DFT results

crystal  symmetry  theory  remark  bulk over shear modulus  longitudinal sound speed [km/s]  transverse sound speed [km/s]  mean sound speed [km/s]  Debye temperature [K]  minimum lattice thermal conductivity [W/(m K)]
Ag5As  Amm2  r2SCAN meta-GGA  metallic, and in good metals electrons carry most of the heat  5.01  3.58  1.42  1.61  184  0.53
La2Au2SnSi  P3m1  r2SCAN meta-GGA  metallic, and in good metals electrons carry most of the heat  2.21  3.76  2.00  2.23  227  0.50